4H-carborundum, Nb_Si center, 4H polytype, charge 0, spin 1/2, on the quasi-cubic site of Si, about C1 symmetry, nucleus: Si with 4 C at 1.86 to 1.91 Å, 3.03 Å from the atom with the most spin / HSE06 (remark: not fully relaxed; the isotropic part lacks core polarization) / ²⁹Si HFC Axx (principal value of smallest magnitude): -56.2 MHz / median-magnitude eigenvalue of A(²⁹Si): -56.9 MHz / largest-magnitude principal value of the ²⁹Si hyperfine tensor: -61.8 MHz
c-elemental silicon, (Au_Si + Cr_i) complex, charge +1, spin 1, about C3v symmetry, nucleus: Si with 4 Si at 2.36 Å, 6.1 Å from the atom with the most spin, mean of 6 alike / HSE06 (remark: may be spin-contaminated; the isotropic part lacks core polarization) / ²⁹Si HFC Axx (principal value of smallest magnitude): 6.09 MHz / median-magnitude eigenvalue of A(²⁹Si): 6.40 MHz / largest-magnitude principal value of the ²⁹Si hyperfine tensor: 11.5 MHz